Q: What does rev-vdW-DF2//r²SCAN+rVV10 give for the etch step (*Si)2(*SiH)Si(OH) + HBr(g) → (*Si)2(*SiH)SiBr + H2O(g) (HBr replacing OH) on Si(100)-(2×1), with one OH and one H on each dimer, and every OH on the same side of the row (1.18 nm² cell) (remark: r2SCAN+rVV10 missed its lab check on barriers; a higher saddle may lie on the way; the saddle covers only a later part of the step)?
A: The forward activation energy, relative to the initial state (IS) is 0.43 eV, the transition state energy with respect to the separated reactants is -0.07 eV and the overall energy barrier, desorption included (largest energy rise from any state to any later state) is 0.43 eV.

Q: What does r²SCAN-D4//ωB97X-D3(BJ) give for the gas-phase protolysis Pt(MeCp)(CH3)3 + CH3OH → Pt(CH3O)(CH3)3 + MeCpH (MeCpH: 1-methylcyclopentadiene) (remark: the same calculation in ωB97M-V missed its lab check on activation energies; the saddle lies below the separated products)?
A: The enthalpy barrier at 298 K with respect to the free reactants on the singlet potential energy surface is 51.9 kJ/mol.

Q: What does hybrid DFT (HSE06) give for nitrogen incorporated in place of oxygen in an amorphous In-Zn-O network (In-to-Zn ratio of 1 to 2) (site-averaged) (remark: a learned potential made the glass; not checked against measurements, and a related check on crystals missed; a single hole may be bound too weakly)?
A: The effective electron–electron correlation energy U is -0.23 eV.

Q: What does DFT (PBEsol) give for the band of the rock of CH3 bonded to C (mixed with the rock of CH2 bonded to C and N; the 3rd highest in wavenumber of 3 such; one mode per cell) at the reacting site after the step O-H* + Hf(NEtMe)4 → O-Hf(NEtMe)3* + HNEtMe on Ge(100)-(2×1), with one OH and one H on each dimer, and every OH on the same side of the row (1.3 nm² cell) (remark: not checked against measurements; the product may have lower forms)?
A: The integrated IR absorption intensity per cell, polarised along the surface normal is 0.0 km/mol.